Crystal & Symmetry & Method & Result \\
\hline
BiSc3S6 & P21/m & r2SCAN+rVV10, without spin-orbit coupling, averaged at 300 K, over all directions & mean hole mass 0.96 mₑ \\
SrBaSb3 & Pnna & r2SCAN+rVV10 & shear modulus 18 GPa; Young's modulus 46 GPa \\